| Compound | Space group | Case | Theory | Lattice parameter a [angstrom] | ⟨dNN⟩ (dopant site, 2-fold coordination) [angstrom] | Change in average atomic volume [%] |
|---|---|---|---|---|---|---|
| Ta₃Al₂C (tantalum aluminum carbide) | P4₁32, no. 213 | Sc-on-Ta substitution, 1 in 12 | r2SCAN | 7.082 | 2.251 | 0.980 |